Simulation summary

Sr₅Ir₃O₁₂ (space group P6̄2m), Ru substitutional on Ir (Ru_Ir), 1 of 6 replaced; HSE06 (remark: doubtful: the cells may be in different spin or electronic states, so their differences needn't come from the stated change); substitution energy -4.18 eV